compound  space group  case  expt.  method  calculated energy gap [eV]
Rh4Ta3Ti  I4/mmm, No. 139  -  -  DFT-HSE06  0.0
Ca2Ta2O7  Fd-3m  at 7.5 GPa  -  DFT (LDA)  2.4
AgGaTe2  I-42d  -  band gap = 1.32 eV (chalcopyrite, 298 K, direct)  BLYP+D4  0.2
AsPt5Si  P4/mmm, No. 123  -  -  HSEsol  0.0